crystal  symmetry  system  method  remark  result
CoF$_{3}$Rb  P4/mmm, tetragonal  -  r²SCAN  -  magnetic moment 0.00 μB per atom
NiOsSc$_{2}$  P4/mmm, tetragonal  -  r²SCAN  -  ⟨v$_{F}$⟩ 4.943 10⁵ m/s; isotropic shear modulus μ (Hill approximation) 69.05 GPa; Young's modulus (Voigt–Reuss–Hill average) 177.8 GPa; elastic stiffness c11 255.6 GPa; elastic stiffness c12 91.63 GPa; elastic stiffness c13 82.34 GPa
Sr4Pd8Bi3Sb  Fmm2  -3% biaxial strain in the (010) plane  r2SCAN+SOC  -  near-Fermi-level density of states (DOS, window half-width ≈ 0.4 eV) 0.451 states/eV per atom
Ba$_{4}$SrTe$_{5}$  R$\bar{3}$m, rhombohedral  -  PET-MAD-S 1.6 (machine-learned potential)  without LO-TO splitting  highest optical phonon frequency at Γ 144 cm⁻¹
Zn5Se4Te  P3m1  -  SevenNet-l3i5 (machine-learned potential)  -  bulk modulus K 52 GPa
BaFSbTe$_{2}$  P2$_{1}$/c, monoclinic  -  r2SCAN+D3(BJ)  -  atomic volume 31.9 Å³ per atom
InGaAlSb3  Cm  -  PBEsol  without LO-TO splitting  highest optical phonon frequency at Γ 306 cm⁻¹
AgCuPS$_{4}$  I$\bar{4}$, tetragonal  -  PBEsol  -  lattice parameter a 5.827 Å; c 8.631 Å; mass density 3.747 g/cm3; average nearest-neighbor distance 2.147 Å